Simulation summary

Calculations on In3KCl4 (space group P2/c) with r2SCAN+rVV10 yield a band centre from the valence band top (filled shells, Cl 3p) of -3.20 eV.
With r2SCAN, we obtain for NiMn3Zr2 (space group R-3m) a bulk modulus of 109 GPa.